Calculated properties

crystal & system & functional & remark & result \\
\hline
low quartz SiO$_{2}$(10$\bar{1}$0) with 7.6 vicinal silanols per square nanometre & etch step (*O)2Si(OH)2 + H2O(g) → (*O)Si(OH)3 + *OH (H2O breaking the Si-O back bond; once the site has reacted with 1 H2O), lateral cell size: 1.31 nm² & r2SCAN+rVV10 & not checked against measurements & energy of adsorption before reaction (negative = favourable) -0.68 eV; E$_{rxn}$ (product minus isolated reactants) -0.05 eV; reaction energy E$_{rxn}$ of product formation at the best site located, referenced to infinitely separated reactants -0.37 eV \\
clean Si(001)-2×1 with rebonded SB steps & reaction Ge2H6(g) → Ge2H5* + H* (dissociative adsorption) at the two atoms of the upper terrace's last dimer (bare Si and bare Si), 4.73 nm² cell & r2SCAN+rVV10 & not checked against measurements; the steps were kept buckled, though a level form with spins is lower in some methods & ΔE$_{ads}$ before reaction (negative if bound) -0.74 eV; energy change on going from the separated reactants to the product -2.44 eV \\
dimerized Ge(100)-(2×1) with one terminal Ge-H bond per dimer atom & etch step (*Ge)2(*GeH)GeBr + H2O(g) → (*Ge)2GeBr(OH) + *GeH2 (H2O breaking the Ge-Ge dimer bond), lateral cell size: 1.28 nm² & HSE06-D3(BJ)//r2SCAN+rVV10 & not checked against measurements & energy of adsorption before reaction (negative = favourable) -0.26 eV; E$_{rxn}$ (product minus isolated reactants) 0.08 eV \\
β-Si$_{3}$N$_{4}$(0001) with 6.0 × 10¹⁴ NH$_{2}$/cm² and 6.0 × 10¹⁴ NH/cm² & etch step (*N)SiF3 + H(g) → *N• + SiHF3(g) (H• breaking the last Si-N back bond, from the Si side; once the site has reacted with 2 HF), lateral cell size: 1.50 nm² & HSE06-D3(BJ)//r2SCAN+rVV10 with a ωB97M-V cluster correction & not checked against measurements & energy of adsorption before reaction (negative = favourable) 0.04 eV; E$_{rxn}$ (non-interacting products minus non-interacting reactants) 0.92 eV; reaction energy ΔE$_{r}$ (free reactants to adsorbed products, desorption excluded) 0.60 eV; E$_{des}$ of the gaseous product 0.32 eV \\